Simulation summary

When ZnRh3Fe2 (space group P4/mmm, #123) is calculated with r2SCAN+SOC, the iron orbital moment m_orb for S ∥ c is 0.062 μB and the mL(Fe) with spins along the a direction is 0.058 μB.